Simulation summary

Crystal	Symmetry	Case	Theory	Calculated Eg [eV]	experimental value
Ag2HgSe4	I41/a	-	PBEsol	0.00	-
rhenium(VI) oxide	P4/mmm	-	HSE06	0.00	ReO3 (phase not stated): band gap 0 eV (metallic, no gap)
SrMgIn2Zn2	P-3m1	at the lattice parameters of SrMgAg2Zn2	PBEsol	0.00	-
Ta2PdSi2	Immm	-	HSE03	0.00	-
TaTiGe2Si2	C2	-	r²SCAN	0.00	-
Pt6Al2B	Fm-3m	-	HSEsol+SOC	0.00	-
Cu2O	Pn-3m	-	LDA (VWN)	0.56	band gap 2.1 eV (298 K)
BaCaS2	R-3m	-	PBEsol+D3	1.90	-
Y2HfTi3Ir4	C222	-	OFR2	0.00	-
Mg4Rh4PbSi3	I4mm	-	LDA	0.00	-
LiCa2NTe	P4/mmm	-	HSE12	1.62	-
Pb4S2SeTe	P4mm	-	AM05	0.43	-